Calculated properties

With harmonic transition-state theory on RPBE//rev-vdW-DF2, we obtain for CNH2* ⟶ CNH* + H* at the Al-terminated (110) facet of γ-phase TiAl a log10(k_f/s⁻¹) at 200 °C of 0.5, a log10(k_f/s⁻¹) at 300 °C of 2.7, a log10(k_f/s⁻¹) at 400 °C of 4.3 and a log10 of the reverse rate constant in s⁻¹ at 300 °C, per site at unit coverages of 0.2.